{"compound": "brownmillerite-type Ca2Al2O5", "system": "wavelength: 193, thickness: 2000, diameter: 80, bias: 5, gap: HSE06, bands: semilocal, electron mobility: 18", "method": "a device simulation on DFT inputs", "remark": "with an input set by hand", "electron drift mobility in the photodiode [cm2/V·s]": 18.0}
{"compound": "Al1 As1 Ga1 P1", "space_group": "R3m, No. 160", "method": "AMSET without the carriers' screening of phonons (r2SCAN's bands fitted to HSE06's, with spin-orbit coupling)", "relative contribution of polar optical phonons to hole scattering in the pure crystal at 600 K [%]": 88, "p-type power factor anisotropy at 600 K (AMSET, best-axis peak over worst-axis value at the same doping)": 1.2, "p-type PF_max (AMSET, best axis, 600 K) [μW/(cm K²)]": 32.1, "p-type conductivity at p = 10¹⁹ cm⁻³ and 600 K (AMSET) [S/cm]": 68, "hole drift mobility μ computed using AMSET at a carrier density of 10¹⁹ cm⁻³ and 600 K [cm2/V·s]": 43}
{"compound": "Ag2In2SeS3", "space_group": "C2", "method": "r²SCAN", "max. principal κ_L (300 K, BTE, r2SCAN) [W/(m·K)]": 0.98}
{"compound": "SrLu2O4", "space_group": "Pnma", "system": "temperature: 300", "method": "r²SCAN", "max. principal κ_L (300 K, BTE, r2SCAN) [W/(m·K)]": 10.09, "direction-averaged phonon thermal conductivity of the isotopically pure crystal at 300 K from the Boltzmann transport equation with r2SCAN [W/(m·K)]": 6.04, "r2SCAN BTE 4ph share of heat-carrying phonon scattering at T = 300 K [%]": 5.2, "phonon mean free path at 50% cumulative lattice thermal conductivity at 300 K (BTE, r2SCAN) [nm]": 32.8, "a-axis lattice thermal conductivity at 300 K (r2SCAN, phonon BTE) [W/(m·K)]": 4.12, "b-axis lattice thermal conductivity at 300 K from the Boltzmann transport equation with r2SCAN [W/(m·K)]": 10.09}
{"compound": "chalcopyrite ZnSiP2", "method": "r²SCAN", "Δω = ω(compressed) − ω_0 of the highest Raman-active mode at 1% linear compression [1/cm]": 19.6}
{"compound": "gamma-MoC", "method": "r2SCAN+rVV10", "bulk modulus B [GPa]": 370}
{"compound": "K1 P1 Zn1 (11-23)", "space_group": "P63/mmc, No. 194", "method": "r²SCAN", "γ_surf [J m⁻²]": 0.6}
{"compound": "CaIr2GaSi", "space_group": "P4/nmm", "method": "r²SCAN", "volumetric mass density [g/cc]": 10.07, "decomposition energy (negative if stable) [meV atom⁻¹]": -59, "E_coh per atom [eV/atom]": 5.67, "density of states at the Fermi level [per eV per atom]": 0.29}
{"compound": "B2 F4", "space_group": "P21/c, No. 14", "method": "rev-vdW-DF2", "total magnetic moment per atom [Bohr magnetons per atom]": 0.0}
{"compound": "Si2TeS", "space_group": "Pm", "method": "r2SCAN+rVV10", "total magnetic moment per atom [Bohr magnetons per atom]": 0.0}
{"compound": "alpha-KNO3", "space_group": "Pnma, No. 62", "method": "strained cells' levels (r2SCAN, without spin-orbit coupling)", "conduction-band deformation potential [eV]": 1.0}
{"compound": "cubic NbC", "method": "r²SCAN", "root mean square Fermi velocity [10⁵ m/s]": 8.56, "a-axis plasma frequency [eV]": 7.71, "plasma energy along the b direction [eV]": 7.71, "ω_p (E ∥ c) [eV]": 7.71}